First-principles data

Ru(10-11) with adsorbed CH3CH2CH3 by detailed balance with unit sticking on optB88-vdW//rev-vdW-DF2 (remark: the same calculation in rev-vdW-DF2 missed its lab check on binding energies) -> log10 of the desorption rate constant in s⁻¹ (200 °C) 9.9, log10 of the desorption rate constant in s⁻¹ (300 °C) 10.8, log10 of the desorption rate constant in s⁻¹ (400 °C) 11.4
CH3C(CH3)O surface species on an Al3Ti(110) slab with aluminum termination by detailed balance with unit sticking on rev-vdW-DF2 (remark: this method missed its lab check on binding energies) -> log10 of the desorption rate constant in s⁻¹ (200 °C) 6.3, log10 of the desorption rate constant in s⁻¹ (300 °C) 8.4, log10 of the desorption rate constant in s⁻¹ (400 °C) 9.9
Al(N(CH3)2)2Cl adsorbate on the (110) face of IrAl terminated by aluminum and iridium by detailed balance with unit sticking on RPBE//rev-vdW-DF2 (remark: the same calculation in rev-vdW-DF2 missed its lab check on binding energies) -> log10 of the desorption rate constant in s⁻¹ (200 °C) 6.7, log10 of the desorption rate constant in s⁻¹ (300 °C) 9.0, log10 of the desorption rate constant in s⁻¹ (400 °C) 10.6
CH3CH2OH adsorbed on Ni(111) by detailed balance with unit sticking on rev-vdW-DF2 (remark: this method missed its lab check on binding energies) -> log10 of the desorption rate constant in s⁻¹ (200 °C) 9.9, log10 of the desorption rate constant in s⁻¹ (300 °C) 10.9, log10 of the desorption rate constant in s⁻¹ (400 °C) 11.6
O2 adsorbed on Al/Sc-terminated Al3Sc(111) by detailed balance with unit sticking on RPBE//rev-vdW-DF2 (remark: the same calculation in rev-vdW-DF2 missed its lab check on binding energies; some starts fell apart, so it may be short-lived) -> log10 of the desorption rate constant in s⁻¹ (200 °C) -13.8, log10 of the desorption rate constant in s⁻¹ (300 °C) -8.5, log10 of the desorption rate constant in s⁻¹ (400 °C) -4.9
atomic Cl adsorbed on Si-terminated MnP-type RhSi(011) (axes b < a < c) by detailed balance with unit sticking on rev-vdW-DF2 (remark: this method missed its lab check on binding energies) -> log10 of the desorption rate constant in s⁻¹ (200 °C) -24.1, log10 of the desorption rate constant in s⁻¹ (300 °C) -17.5, log10 of the desorption rate constant in s⁻¹ (400 °C) -12.8
Ir(C2H4)2(acac)/Ir(211) adsorption system, acac: acetylacetonate by detailed balance with unit sticking on optB88-vdW//rev-vdW-DF2 (remark: the same calculation in rev-vdW-DF2 missed its lab check on binding energies) -> log10 of the desorption rate constant in s⁻¹ (200 °C) -13.1, log10 of the desorption rate constant in s⁻¹ (300 °C) -7.3, log10 of the desorption rate constant in s⁻¹ (400 °C) -3.2
cyclo[CH(SiCl3)CHCHCHCH] adsorbed on Si-terminated C49-TiSi2(021) (axes a < c < b) by detailed balance with unit sticking on r²SCAN+rVV10//rev-vdW-DF2 (remark: the same calculation in rev-vdW-DF2 missed its lab check on binding energies) -> log10 of the desorption rate constant in s⁻¹ (200 °C) 5.3, log10 of the desorption rate constant in s⁻¹ (300 °C) 7.7, log10 of the desorption rate constant in s⁻¹ (400 °C) 9.3
SiClI3 adsorbed on Si-terminated t-MoSi2(112) by detailed balance with unit sticking on RPBE//rev-vdW-DF2 (remark: the same calculation in rev-vdW-DF2 missed its lab check on binding energies; an adsorbate has partly split) -> log10 of the desorption rate constant in s⁻¹ (200 °C) 9.7, log10 of the desorption rate constant in s⁻¹ (300 °C) 10.8, log10 of the desorption rate constant in s⁻¹ (400 °C) 11.6
AlCl2F adsorbed on Al-terminated γ-TiAl(110) by detailed balance with unit sticking on r²SCAN+rVV10//rev-vdW-DF2 (remark: the same calculation in rev-vdW-DF2 missed its lab check on binding energies; the slab's lower magnetic state isn't used) -> log10 of the desorption rate constant in s⁻¹ (200 °C) -6.8, log10 of the desorption rate constant in s⁻¹ (300 °C) -2.7, log10 of the desorption rate constant in s⁻¹ (400 °C) 0.2
CH3CCH adsorbed on Al-terminated RuAl(100) by detailed balance with unit sticking on optB88-vdW//rev-vdW-DF2 (remark: the same calculation in rev-vdW-DF2 missed its lab check on binding energies; the program warned about an electronic state) -> log10 of the desorption rate constant in s⁻¹ (200 °C) -1.2, log10 of the desorption rate constant in s⁻¹ (300 °C) 1.9, log10 of the desorption rate constant in s⁻¹ (400 °C) 4.1
Co(tmeda)Cl2 adsorbed on Co/Si-terminated CoSi(100), tmeda: tetramethylethylenediamine by detailed balance with unit sticking on optB88-vdW//rev-vdW-DF2 (remark: the same calculation in rev-vdW-DF2 missed its lab check on binding energies) -> log10 of the desorption rate constant in s⁻¹ (200 °C) -17.1, log10 of the desorption rate constant in s⁻¹ (300 °C) -10.5, log10 of the desorption rate constant in s⁻¹ (400 °C) -5.9